Calculated properties

When Ni$_{4}$O$_{4}$Th$_{3}$ (I4/mmm) is calculated with r2SCAN (remark: the magnetic order is undecided), the max. atomic moment is 0.34 μ_B, the net magnetization is 0.04 T, the absolute value of the spin polarization at E$_{F}$ is 57 % and the E(lowest non-FM order) − E(FM) is 0.0 meV per magnetic atom.